rev-vdW-DF2//r2SCAN+rVV10 gives the etch reaction 1/2 Al2O3(s) + 3 HCl(g) + 2 PMe3(g) → AlCl3(PMe3)2(g) + 1.5 H2O(g) of solid Al$_2$O$_3$ (space group R-3c) (remark: only r2SCAN+rVV10 has a lab check's verdict) a net reaction energy per atom removed of -0.92 eV. harmonic transition-state theory on r2SCAN+rVV10//rev-vdW-DF2 predicts that *CF$_3$CHO → *CF$_3$CO + *H over Ir(211) (remark: the same calculation in rev-vdW-DF2 missed its lab check on barriers) has a log10(k$_f$/s⁻¹) at 200 °C of 12.0, a log10(k$_f$/s⁻¹) at 300 °C of 12.2, a log10(k$_f$/s⁻¹) at 400 °C of 12.3, a log10 of the site-normalized backward rate constant in s⁻¹ at unit coverages, 300 °C of 5.4 and a log₁₀ of the surface reaction probability per collision from the gas phase at 300 °C of 0.0. transition-state theory on optB88-vdW//r2SCAN+rVV10 gives the reaction Mo(PhEt)2 → C16H19Mo* + H* (by C-H scission; Mo(PhEt)2 = bis(ethylbenzene)molybdenum) at a full inhibitor layer of pyridine (bound by pyridine → C5H4N* + ½ H2; 4.6 per nm²), less one molecule per cell, on clean (110) facet of Mo (1.54 nm² periodic slab, gas held at 10 Pa) (remark: not checked against measurements; a spectator ligand has slipped on or left its metal; with estimated vibrations) an activation energy of the reaction from the adsorbed state, from the local Arrhenius slope at 250 °C of 1.43 eV, a log10 of the rate constant from the adsorbed state in s⁻¹ at 250 °C of -1.3 and a base-10 logarithm of the reverse rate coefficient in s⁻¹ at 250 °C of 1.6. r²SCAN gives a Ga atom (neighbours O at 1.79, 1.87 and 1.87 Å; nearest metal Zn at 2.76 Å; 1.72 Å from the defect) with the most spin in its sphere at an O vacancy (charge +1; the missing O was bonded to 2 Ga and 1 Zn; nearest metals Ga at 1.7 Å, Zn at 1.9 Å, In at 2.8 Å, Ga at 2.8 Å and In at 3.4 Å) in amorphous InGaZnO$_4$ (remark: a learned potential made the glass; this form is never the stable one in HSE06) a s-orbital spin population in the atom's PAW sphere of 0.075 electrons, a p spin population ρ$_p$ inside the atom's PAW sphere of 0.109 electrons and a d spin density integrated over the atom's PAW sphere of 0.011 electrons. scalar-relativistic CCSD(T) predicts that an isolated neutral Ne–Pt atom pair (lowest state found, E(AB) − E(A) − E(B)) (remark: not checked against measurements) has an interaction potential at an internuclear distance of 0.7 Å of 366.8 eV and an interaction potential at an internuclear distance of 0.8 Å of 222.6 eV. DD-PBE0 on HSE06 geometries gives the H-vacancy pair ($\mathrm{H_{i}}$–$\mathrm{V_{C}}$) in diamond (C) (charge -2, spin 1/2, about Cs symmetry, nucleus: C with 4 C at 1.48 to 1.55 Å, 1.48 Å from the atom with the most spin, mean of 2 alike, the lower in isotropic coupling's size of 2 such) an isotropic ¹³C hyperfine coupling constant of -13.3 MHz, a dipolar ¹³C hyperfine coupling constant T (A∥ = a$_{iso}$ + 2T) of 0.90 MHz and a net unpaired spin inside the atomic Voronoi polyhedron of -0.003 electrons. r²SCAN predicts that the H-N pair ($\mathrm{H_{i}}$–$\mathrm{N_{B}}$) in h-BN (at the experimental lattice parameters, charge state +1, C_3v symmetry) has a H···A distance (A = nearest acceptor faced by the defect H, here N) of 1.858 Å, a N-H bond distance at the defect site of 1.050 Å and a net μ$_{spin}$ of 0 μ_B. rev-vdW-DF2//r2SCAN+rVV10 predicts that the reaction C3H9Si* + H2 → C3H10Si + H* at a full inhibitor layer of (dimethylamino)trimethylsilane (bound by SiMe3(NMe2) + H* → SiC3H9* + C2H7N; 2.5 per nm²) on a-HfO$_2$ with an OH site density of 6.7 sites/nm² (1.19 nm² periodic slab model) (remark: r2SCAN+rVV10 missed its lab check on layers' densities and losses; one patch of a glass that a learned potential made) has an activation energy E$_a$ referenced to the adsorbed state of 2.41 eV, a ΔE$_{TS}$ (vs. separated reactants) of 2.28 eV, a reaction energy from the separated reactants to the adsorbed products of 0.80 eV, an overall energy change of reaction from isolated reactants to isolated products of 1.23 eV and a reaction energy for desorption of the gaseous product of 0.44 eV. r2SCAN + Boltzmann transport with a constant mean free path gives Hf$_3$Ir$_5$B$_2$ (space group P4/mbm, #127) (r²SCAN geometry) (remark: this method missed its lab check; a component's sign depends on the scattering that is assumed; so anisotropic that a polycrystal's value can lie far from the mean; numerically unsure, as it hardly conducts in one direction) a low-field Hall coefficient R$_0$ for H ∥ a at T = 295 K of -1.11 ×10⁻¹⁰ m³/C, a low-field ordinary Hall coefficient R$_H$ at 295 K for B ∥ c of -161 ×10⁻¹⁰ m³/C and a direction-averaged ordinary low-field Hall coefficient R$_H$ at 295 K (negative for electrons) of -54.3 ×10⁻¹⁰ m³/C. r2SCAN+rVV10 predicts that SiI$_4$ on NH-terminated TiN(111), with 1 ML NH in the next-layer N sites (molecular adsorption, coverage 1.08 nm⁻²) (remark: an idealized termination) has an E$_{def}$(surface) of 0.02 eV, an adsorbate strain energy (distortion/interaction analysis) of 0.14 eV, a ΔE$_{int}$ of the deformed adsorbate and slab of -0.94 eV, an E$_c$^nl contribution to E$_{ads}$ of -0.48 eV, a zero-point vibrational energy difference upon adsorption of -0.01 eV and a maximum adsorbate vibrational wavenumber (harmonic approximation) of 377 cm⁻¹. PW6B95-D3(BJ)//ωB97X-D3(BJ) predicts that the reactant complex of the gas-phase reaction Ru(EtCp)2 + C6H5OH → Ru(OC6H5)(EtCp) + EtCpH (singlet; second reactant: a molecular model of a phenolic hydroxyl; surface modeled: an oxidised carbon mask, or a resist; EtCpH: 1-ethylcyclopentadiene) (remark: not checked against measurements) has an enthalpy minus the summed enthalpies of the isolated reactants, all at 298 K of -34.5 kJ mol⁻¹. LAK on r2SCAN geometries gives a Ga atom (bonded to 4 O; 3.86 Å from the defect) at an O vacancy holding two H (charge +2; as one H on metal and a hydroxyl; the missing O was bonded to 4 Zn; nearest metals Zn at 2.1 Å, Zn at 2.2 Å, Zn at 2.3 Å, Zn at 2.8 Å and Zn at 3.7 Å) in amorphous Ga-Zn oxide (Ga:Zn = 1:5) (remark: such values missed their lab check; a learned potential made the glass) a NQCC C_Q for Ga-71 of -16.5 MHz. RPBE//rev-vdW-DF2 gives Si-terminated Mo$_3$Si(110) slab with adsorbed cyclo[CH(SiI$_2$)CHCHCHCH] (remark: the same calculation in rev-vdW-DF2 missed its lab check) a ΔE$_{form}$ (ref. HI(g), SiH$_4$(g), CH$_4$(g), H$_2$(g)) of 4.72 eV. harmonic transition-state theory on rev-vdW-DF2 predicts that formation of cyclo[CH(SiCl$_2$)CHCHCHCH]* and Cl* from cyclo[CH(SiCl$_3$)CHCHCHCH]* on the CoSi(100) facet with Co/Si termination (remark: this method missed its lab check on barriers; DFT didn't follow the whole path) has a log10(k$_f$/s⁻¹) at 200 °C of 4.9, a log10(k$_f$/s⁻¹) at 300 °C of 6.2, a log10(k$_f$/s⁻¹) at 400 °C of 7.0, a log10 of the site-normalized backward rate constant in s⁻¹ at unit coverages, 300 °C of -3.7 and a log₁₀ of the surface reaction probability per collision from the gas phase at 300 °C of 0.0. HSE06+rVV10 on r2SCAN+rVV10 geometries gives single Au adatom on freestanding single-layer h-BN with an N-centred tetravacancy (central N and its three neighbours removed) (remark: the same calculation in r2SCAN+rVV10 missed its lab check) an E$_b$ at the lowest-energy site, relative to the free atom (positive = bound) of 4.86 eV and a most favorable site energy, adatom on the perfect sheet as reference of -4.53 eV. RPBE + transition-state theory with a kT/h prefactor predicts that an O vacancy near the interface of amorphous La2O3 on amorphous SiO2 (1.8 Å into the amorphous La2O3 from interface 1, total charge 0, reaction: the O vacancy + H2 → 2 H on its cations) (remark: one path at one site in one model; a lower spin state wasn't relaxed; not checked against measurements) has a log10 of the ZPE-corrected forward rate constant in s⁻¹ at 125 °C of 9.9 and a log10 of the ZPE-corrected forward rate constant in s⁻¹ at 400 °C of 11.4. r²SCAN predicts that a freestanding (111) thin film (t = 2.3 nm) of Al (space group Fm-3m, #225) (number of atomic layers N = 10) has an optimized spacing between layers 1 and 2, counted from the top surface of 2.315 Å, an optimized spacing between layers 2 and 3, counted from the top surface of 2.301 Å and an optimized spacing between layers 3 and 4, counted from the top surface of 2.307 Å. transition-state theory on rev-vdW-DF2//r2SCAN+rVV10 gives MoO2Cl2 adsorbed on a full inhibitor layer of pyridine (bound by pyridine → pyridine*; 2.5 per nm²) on clean (0001) facet of Ru (1.57 nm² periodic slab model) (remark: not checked against measurements; the inhibitors move aside, over an unknown barrier; with estimated vibrations) an Arrhenius desorption activation energy of the intact molecule at 400 °C of 1.74 eV, a log10 of the molecular desorption rate constant in s⁻¹ at 250 °C of 0.6, a log10 of the molecular desorption rate constant in s⁻¹ at 400 °C of 4.4 and a log10 of the molecular desorption rate constant in s⁻¹ at 550 °C of 6.7. transition-state theory on rev-vdW-DF2//r2SCAN+rVV10 gives the reaction O-H* + Ru(tmm)(CO)3 → O-Ru(CO)3(tmm·H)* (Ru(tmm)(CO)3 = tricarbonyl(trimethylenemethane)ruthenium) at a full inhibitor layer of (dimethylamino)trimethylsilane (bound by SiMe3(NMe2) + H* → SiC3H9* + C2H7N; 3.9 per nm²), less one molecule per cell, on a-Ta$_2$O$_5$ with an OH site density of 4.7 sites/nm² (1.27 nm² periodic slab, gas held at 10 Pa) (remark: not checked against measurements; one patch of a glass that a learned potential made; the product can fall back, so it assumes a further step that takes 1 s; the slab has a lower form; with estimated vibrations) a common logarithm of the net per-site reaction rate in s⁻¹ at 150 °C, competition from other reactions ignored of -24.0, a common logarithm of the net per-site reaction rate in s⁻¹ at 250 °C, competition from other reactions ignored of -22.1 and a common logarithm of the net per-site reaction rate in s⁻¹ at 350 °C, competition from other reactions ignored of -20.9. HSE06 on r2SCAN geometries gives an O atom (bonded to 2 Ga and 1 Zn; 2.98 Å from the defect) at an O vacancy holding two H (charge 0; as two H on metals; the missing O was bonded to 1 In and 2 Ga; nearest metals Ga at 1.8 Å, In at 2.1 Å, Ga at 2.5 Å, Zn at 3.3 Å and Ga at 3.4 Å) in In-Ga-Zn oxide (amorphous, 2:3:1 metal atomic ratio) (remark: such values missed their lab check; a learned potential made the glass) a ¹⁷O quadrupolar coupling constant C_Q of 5.67 MHz. ωB97M-V/SMD//B3LYP-D4 gives the wet-etch reaction in which HF$_2$⁻(aq) breaks the Si-Si bond of silicon native oxide modeled as a SiH(OSiH$_3$)(SiH$_3$)-SiH$_3$ cluster (3 added explicit waters, c(etchant) = 1 mol/L, along the associative path) (remark: this method missed its lab check; rough, as its top isn't a saddle) a gas-phase ΔE$_{el}$ part of the activation Gibbs energy at 25 °C of -10.8 kJ mol⁻¹, a ΔΔG‡_solv (continuum model, 25 °C) of 28.2 kJ mol⁻¹, a zero-point energy contribution to the Gibbs free energy of activation at 25 °C of 9.1 kJ mol⁻¹, a thermal enthalpy contribution to ΔG‡ at 25 °C of 1.5 kJ mol⁻¹ and an entropic contribution (−TΔS‡) to the Gibbs free energy of activation at 25 °C of 49.9 kJ mol⁻¹. r2SCAN+rVV10//rev-vdW-DF2 gives H$_2$O* + I* → HI* + OH* on the Si-terminated IrSi(011) surface (b < a < c) (remark: not checked against measurements) an energy of reaction with all species adsorbed separately of 0.59 eV. PBEsol (partly with r2SCAN force constants) + T-matrix and Boltzmann transport gives Zn at the Ga position in ZB GaAs (1E20 defects/cc, defect charge -1, free-carrier scattering off) (remark: the same calculation in r2SCAN missed its lab check on dopants that give free carriers; the defect's scattering is probably a little low; the change in the bonds probably reaches beyond the atoms calculated) a lattice thermal conductivity κ$_L$ at 300 K for a boundary mean free path of 20 nm of 5.82 W m-1 K-1, a lattice thermal conductivity κ$_L$ at 300 K for a boundary mean free path of 100 nm of 12.6 W m-1 K-1 and a lattice thermal conductivity κ$_L$ at 300 K for a boundary mean free path of 1000 nm of 23.7 W m-1 K-1. r²SCAN gives an In atom (neighbours O at 2.04, 2.06, 2.14, 2.15 and 2.41 Å; nearest metal In at 3.07 Å; 5.38 Å from the defect) at an O vacancy (charge +1; the missing O was bonded to 4 In; nearest metals In at 2.0 Å, In at 2.3 Å, In at 2.4 Å, In at 2.8 Å and Zn at 3.7 Å) in amorphous oxide of In and Zn in the atomic ratio 2:1 (remark: a learned potential made the glass; the structure isn't a minimum in HSE06; it may ionize in a larger cell; this form is never the stable one in HSE06) a s-orbital spin population in the atom's PAW sphere of 0.003 electrons, a p spin population ρ$_p$ inside the atom's PAW sphere of 0.001 electrons and a d spin density integrated over the atom's PAW sphere of 0.000 electrons.